Simulation summary

Crystal & Space group & Case & Functional & Result \\
\hline
triclinic ordered GeSe$_{0.75}$S$_{0.25}$ & P-1, No. 2 & $\mathrm{B_{S}}$ center, ordered phase of the alloy & HSE06 & minimum B–Ge interatomic distance in charge state +1 2.01 angstrom; distance of the B atom from the lattice site, charge +1 1.13 angstrom; minimum B–Ge interatomic distance in charge state -1 2.10 angstrom; distance of the B atom from the lattice site, charge -1 0.24 angstrom; minimum B–Ge interatomic distance in charge state -2 2.10 angstrom; distance of the B atom from the lattice site, charge -2 0.21 angstrom \\
alpha-GeTe & R3m, No. 160 & $\mathrm{B_{Te}}$ center & HSE06 & minimum B–Ge interatomic distance in charge state -3 2.24 angstrom; distance of the B atom from the lattice site, charge -3 0.18 angstrom \\
diamond-cubic Ge & Fd-3m & B on Ge's site & HSE06 & minimum B–Ge interatomic distance in charge state -1 2.16 angstrom; distance of the B atom from the lattice site, charge -1 0.04 angstrom \\